Simulation summary

Calculations on Zn at the Ga position neighboring a native Ga interstitial in monoclinic Ga2O3 (charge +2, on the Ga site with 4 O at 1.84 to 1.87 Å, atom: O with 3 Ga at 1.87 to 2.18 Å and 1 Zn at 2.00 Å, 2.0 Å from the defect) with r2SCAN yield a Bader charge of O (ground state) of -1.30 e and a change in the Bader charge of O (from the perfect crystal) of 0.00 e.